Computed values

wurtzite AlN [P63mc], Mn on Al's site, net spin 3 μB at charge +1 and 4 μB at charge 0 by HISS => mass-weighted displacement ΔQ between the charge states (+1/0) 1.01 amu^½ Å, largest displacement of an atom between the charge states (+1/0) 0.13 Å
adsorbate-free Mo (110) facet, C atom (bonded to N and 3 C; one of 2 alike) of intact adsorbed SiH2(NHtBu)2, 0.65 nm⁻² coverage by r²SCAN on r²SCAN+rVV10 geometries (remark: at best metastable, as a reacted form is lower) => Bader charge of C (ground state) 0.38 e, Bader charge of C (with the core hole, counting its charge) -0.70 e, adsorbate's gain of Bader electrons with the core hole (which overstates the charge transfer) 0.51
H_i defect in amorphous In-Al-Zn oxide, cation ratio In:Al:Zn = 3:1:2, +1 charge, hydroxyl H on an O linked to In at 2.25, 2.26, 2.26 Å, next O at 2.06 Å from H by DFT (r2SCAN) (remark: a learned potential made the glass; this method's wavenumbers just missed their lab check) => harmonic O-H stretch wavenumber 3437 cm-1, O-H bond length 0.983 Å, Bader charge of H 0.61 e
ZrSi₂ [Cmcm, No. 63], migration of the Cl interstitial, Cl on the Si site with that atom kicked out in the ground state, along the fastest diffusion direction, [100], at 1 bar Cl₂, assuming a dilute solution and no compound formation by r²SCAN+rVV10 + harmonic transition-state theory on rescaled r²SCAN geometries and vibrations (remark: not checked against measurements; one saddle of the network is mostly a move of host atoms, with an assumed prefactor; reaching this path from the most stable site may cost more) => log10 of the permeability in atoms/(m s) (100 °C) -48.9, log10 of the permeability in atoms/(m s) (400 °C) -19.3, log10 of the permeability in atoms/(m s) (800 °C) -5.5
Au [Fm3̄m, No. 225], vacancy-mediated Bi diffusion, substitutional on the Au site, paired with V_Au by PBEsol on r²SCAN geometries (remark: the same calculation in r2SCAN missed its lab check on differences between solutes) => activation energy of diffusion with equilibrium vacancies 1.04 eV, activation energy of diffusion at a fixed vacancy concentration 0.38 eV
Al(N(CH3)2)2Cl adsorbed on Al/Cu-terminated η2-CuAl(001) (axes b < c < a) by detailed balance with unit sticking on rev-vdW-DF2 (remark: this method missed its lab check on binding energies) => log10 of the desorption rate constant in s⁻¹ (200 °C) -13.3, log10 of the desorption rate constant in s⁻¹ (300 °C) -7.5, log10 of the desorption rate constant in s⁻¹ (400 °C) -3.5
rearranged form of amorphous SiO2 with F, one impact of a neutral 25 eV Xe atom, incident along the normal, aimed at a point 0.1 Å from the highest Si atom, on a line that passes 0.89 Å from F 0.8 Å above the top and 0.10 Å from Si 0.4 Å below the top, slab at 0 K, depths below the host's highest atom, negative above it by r²SCAN molecular dynamics (remark: the total energy wasn't well conserved; one trajectory, not a mean; a learned potential made the glass) => kinetic energy of the slab (at 1.3 fs) 0.00 eV, kinetic energy of the slab (at 11.6 fs) 0.00 eV, kinetic energy of the slab (at 22.4 fs) 0.05 eV, kinetic energy of the slab (at 33.6 fs) 1.45 eV, kinetic energy of the slab (at 46.3 fs) 6.00 eV, kinetic energy of the slab (at 62.8 fs) 7.42 eV
NiCp2 adsorbed on Si(111), with one H on each top Si atom, molecular adsorption, coverage 0.87 nm⁻² by ωB97M-V//r²SCAN+rVV10 (remark: not checked against measurements) => adsorption energy (negative if bound) -0.45 eV
α-Al₂O₃(0001) (hydroxylated, bridging OH: 15.3 nm⁻²), band of the Al-O stretch of OH bonded to two Al (mixed with the bend of OH bonded to two Al; 3 modes per cell) at the reacting site after the step O-H* + O-MoF5* → (O)2MoF4* + HF (earlier: MoF6 binds at O-H and loses F as HF), computational cell 1.4 nm² in area by DFT-PBEsol (remark: not checked against measurements; the product may have lower forms; less sure, as it couples to atoms that were held; rough, from few k-points) => infrared intensity (per cell, summed over both in-plane directions) 330 km/mol
atomic nitrogen incorporated interstitially just below the Al-terminated (110) facet of Al₃Ti, 5.7 N/nm² adlayer (4 per cell), weakest-bound atom placed in its most stable position at most 2.15 Å beneath the surface, all others adsorbed by rev-vdW-DF2 => vibrational frequency of N in the fixed host (lowest of three modes) 369 cm⁻¹, vibrational frequency of N in the fixed host (middle of three modes) 509 cm⁻¹, vibrational frequency of N in the fixed host (highest of three modes) 669 cm⁻¹
Pt(MeCp)Me3 adsorbed on hydroxylated monoclinic HfO2(001), with 7.6 bridging OH per nm², molecular adsorption, coverage 0.95 nm⁻² by r²SCAN+rVV10 (remark: not checked against measurements) => adsorption energy (negative if bound) -0.86 eV
ZrHfO₄ [Pc, No. 7], Al replacing Hf next to N replacing O, polar orthorhombic phase, Hf and Zr in alternate (001) planes, charge +1, spin 1/2, on the O site with 2 Hf and 1 Zr at a mean 2.11 Å, about C1 symmetry, nucleus: Zr with 7 O at 2.04 to 2.30 Å, 3.08 Å from the atom with the most spin by DD-PBE0 on HSE06 geometries (remark: the isotropic part lacks core polarization) => axial ⁹¹Zr hyperfine coupling b (A∥ = a + 2b) -2.51 MHz
cubic diamond (C), substitutional N impurity next to a substitutional N impurity, charge +1, D3d symmetry, atom: the other of the defect's two N, with 3 C as neighbours by PBEsol at r²SCAN's lattice => single-atom (Einstein) wavenumber (stiffest axis, with all other atoms held) 926 cm-1
Cu [Fm3̄m, No. 225], He_i at the 1/2⟨110⟩ 60° dislocation, dislocation with b = 1/2⟨110⟩ lying along ⟨110⟩ in the (111) slip plane, defect–image distance 7.6 Å along the line by RPBE on PBEsol geometries (remark: the same calculation in r2SCAN missed its lab check) => binding energy to the dislocation (positive if they attract) 0.88 eV
gas-phase dissociative ionization e⁻ + SbMe2(NHtBu) → SbMe2 + NHtBu⁺ (rearranged) + 2 e⁻ by CCSD(T)//ωB97X-D3(BJ) (remark: not checked against measurements) => thermochemical threshold energy at 0 K 7.63 eV
a single Ru adatom on Pt(111) under 1.5% of biaxial tension by r²SCAN+rVV10 (remark: not checked against measurements; the slab's magnetism may be an artefact) => hopping diffusion barrier in the easiest direction 0.335 eV